Computed values

Hf3Zr2Fe2 (space group C2/m) was studied in r2SCAN, where its absolute value of the spin moment μS at the Fe site (SOC included) equals 1.14 μ_B. AuRhV (space group Cmcm) was studied in r2SCAN, where its average volume per atom equals 15.0 Å³/atom. ScY3K4S8 (space group R-3m) was studied in HSE06, where its theoretical VBM–CBM gap equals 3.09 eV. Within r2SCAN, PtAlO2 (space group P63/mmc) is found to have a real dielectric function ε1(633 nm) of -0.22 and an imaginary permittivity ε″ at 633 nm of 3.5. W3Nb (space group P4/mmm) was studied in r2SCAN, where its theoretical band gap including spin-orbit coupling equals 0.00 eV. Within HSE06, Mo4GdNa5O16 (space group I41/a) is found to have a theoretical VBM–CBM gap of 5.41 eV. Within r2SCAN, AlY2LaC (space group P4/mmm) is found to have a zz component of the Al electric-field-gradient tensor in its principal axis system of 0.66 ×10²¹ V/m², a (Vxx − Vyy)/Vzz at the Al site of 0.00, a magnitude of CQ(Al) of 2.35 MHz, an Al NQR frequency ν_NQR (highest line) of 0.704 MHz, a zz component of the C electric-field-gradient tensor in its principal axis system of -0.18 ×10²¹ V/m² and a (Vxx − Vyy)/Vzz at the C site of 0.00. Nb4TaSc (space group P-1) was studied in r2SCAN, where its dNN(Nb–Nb) equals 2.54 Å, its shortest Ta–Nb distance equals 2.81 Å and its shortest Sc–Nb distance equals 2.89 Å. pseudobrookite cobalt dititanate was studied in r²SCAN+U, where its mean-field critical temperature equals 50 K, its asymptotic Curie temperature equals -48 K, its spin-wave bandwidth equals 8.9 meV and its max. magnon speed equals 4.7 km/s. RbMnGeBr5 (space group C2/c) was studied in r²SCAN+U+rVV10, where its separation of the two highest valence bands in the VBM spin channel equals 0.67 eV. MoNb3Ta6 (space group P21/m) was studied in r2SCAN, where its DOS at EF equals 1.15 per eV per atom. Within r2SCAN, InCu3La2Ge4 (space group P-4m2) is found to have a DOS at EF of 0.16 per eV per atom. Within r2SCAN, In2Sc5 (space group R-3m) is found to have an average Bader charge of Sc of 0.85 e and an average Bader charge of In of -2.13 e. Within r2SCAN, Zr3Ni2Ga4 (space group C2/m) is found to have a zz component of the Ni electric-field-gradient tensor in its principal axis system of -2.92 ×10²¹ V/m², a (Vxx − Vyy)/Vzz at the Ni site of 0.77, a magnitude of CQ(Ni) of 11.4 MHz and a Ni NQR frequency ν_NQR (highest line) of 6.25 MHz. Within r2SCAN, CrY3B7 (space group Cmcm) is found to have an enthalpy of formation of -0.64 eV/atom. Within r2SCAN, Sc6CN2 (space group C2/m) is found to have a plasma energy ħω_p of 2.84 eV, an RMS Fermi velocity of 3.12 ×10⁵ m/s, a resistivity–mean free path product (ρλ) of 19.6 ×10⁻¹⁶ Ω m², a smallest principal plasma frequency of 1.44 eV, a largest principal plasma frequency of 3.67 eV and a ρ0λ along the best axis of 11.8 ×10⁻¹⁶ Ω m². Within r²SCAN+rVV10, CdInCl3 (space group Pnma) is found to have a zz component of the Cd electric-field-gradient tensor in its principal axis system of 2.74 ×10²¹ V/m², a (Vxx − Vyy)/Vzz at the Cd site of 0.52, a zz component of the In electric-field-gradient tensor in its principal axis system of -1.85 ×10²¹ V/m², a (Vxx − Vyy)/Vzz at the In site of 0.52, a magnitude of CQ(In) of 34.5 MHz and an In NQR frequency ν_NQR (highest line) of 5.63 MHz. Within r2SCAN, Al3GaZn4Ca2 (space group P-4m2) is found to have an enthalpy of formation of -0.30 eV/atom. Within r²SCAN+rVV10, Na4EuSi2Se6 (space group C2) is found to have an energy above the convex hull of 0.0 meV atom⁻¹, a cohesive energy per atom of 3.78 eV/atom and a mass per unit volume of 4.01 g/cm3. Experiment gives Na4EuSi2Se6 (monoclinic) a density of 3.908 g/cm³ (single crystal, calculated from X-ray cell). Within r2SCAN, Zn3Pd4Sr2Ge (space group P-4m2) is found to have a DOS at EF of 0.50 per eV per atom. Within r²SCAN+rVV10, PdCoTe4 (space group C2/m) is found to have a DOS(EF) (with SOC) of 0.30 per eV per atom. In4IrRhSr2 (space group Amm2) was studied in r2SCAN, where its enthalpy of formation equals -0.56 eV/atom. Within r²SCAN+rVV10, RbMgPO4·6H2O (space group Pmn21) is found to have a 2p-projected electron count per O site in the occupied bands of 5.1 and an O 2p-band center vs. VBM (occupied states) of -3.01 eV. Cu4Pd5Cr (space group P4/mmm) was studied in r2SCAN, where its worst-axis ρ0λ equals 22.4 ×10⁻¹⁶ Ω m².